Ba3HfZr2O9 (P-3m1) | MACE-MPA-0 (machine-learned potential) | shear modulus (VRH average): 89.06 GPa | E<sub>VRH</sub>: 223.7 GPa | C<sub>11</sub>: 267.7 GPa | C<sub>12</sub>: 91.21 GPa | C<sub>13</sub>: 98.91 GPa | C<sub>33</sub>: 259.7 GPa
CaN<sub>2</sub>Zr (R-3m) | r2SCAN meta-GGA | shear modulus (VRH average): 133.6 GPa | E<sub>VRH</sub>: 319.8 GPa | C<sub>11</sub>: 381.6 GPa | C<sub>12</sub>: 90.45 GPa | C<sub>13</sub>: 72.89 GPa
GeIKO<sub>6</sub> (P312) | MACE-MPA-0 (machine-learned potential) | shear modulus (VRH average): 25.68 GPa | E<sub>VRH</sub>: 65.58 GPa | C<sub>11</sub>: 168.7 GPa | C<sub>12</sub>: 68.45 GPa | C<sub>13</sub>: 18.08 GPa | C<sub>33</sub>: 35.92 GPa
HfZn5 (Cmmm) | MACE-MPA-0 (machine-learned potential) | shear modulus (VRH average): 44.34 GPa | E<sub>VRH</sub>: 115.7 GPa | Poisson's ratio (Voigt–Reuss–Hill average): 0.305 | polycrystalline longitudinal sound velocity: 4.234 km s⁻¹ | polycrystalline shear wave velocity: 2.243 km s⁻¹ | elastic-constant Debye temperature T<sub>D</sub>: 297.0 K
AsBaH (P2<sub>1</sub>/m) | PBEsol+SOC | shear modulus (VRH average): 17.96 GPa | E<sub>VRH</sub>: 45.48 GPa | Poisson's ratio (Voigt–Reuss–Hill average): 0.266 | polycrystalline longitudinal sound velocity: 3.458 km s⁻¹ | polycrystalline shear wave velocity: 1.952 km s⁻¹
AgAuNi<sub>10</sub> (C2/m) | PET-OMat-S (machine-learned potential) | shear modulus (VRH average): 71.07 GPa | E<sub>VRH</sub>: 188.7 GPa | highest Γ-point phonon frequency of the simulation cell: 277.5 cm^-1 | excess enthalpy over a mechanical mixture of Cmmm AuNi<sub>5</sub> and Cmmm AgNi<sub>5</sub>: -1.723 meV/atom | Poisson's ratio (Voigt–Reuss–Hill average): 0.328 | polycrystalline longitudinal sound velocity: 5.177 km s⁻¹
F<sub>6</sub>SrW (P312) | GGA-PBEsol | shear modulus (VRH average): 9.81 GPa | E<sub>VRH</sub>: 26.31 GPa | C<sub>11</sub>: 29.77 GPa | C<sub>12</sub>: 20.65 GPa | C<sub>13</sub>: 28.31 GPa | C<sub>33</sub>: 60.18 GPa
GeSi9 (R3m) | PET-MAD-S 1.6 (machine-learned potential) | shear modulus (VRH average): 54.59 GPa | E<sub>VRH</sub>: 135.0 GPa | C<sub>11</sub>: 166.3 GPa | C<sub>12</sub>: 50.27 GPa | C<sub>13</sub>: 40.30 GPa | C<sub>33</sub>: 175.5 GPa